LDA gives Sr2MnReSi2 (space group P-4m2) (remark: doubtful: it includes the strain energy of another functional's geometry) a mixing enthalpy with respect to P4/nmm SrMnSi and P4/nmm SrReSi of -0.855 meV/atom.
GGA-PBEsol predicts that Sr4MnRe3Si4 (space group I-42m) (remark: not the ground state) has a mixing enthalpy with respect to P4/nmm SrMnSi and P4/nmm SrReSi of -12.21 meV/atom, a ν (Hill average) of 0.201, an aggregate compressional wave velocity VP of 3.183 km s⁻¹, a polycrystalline shear wave velocity of 1.948 km s⁻¹ and a θD^el of 224.7 K.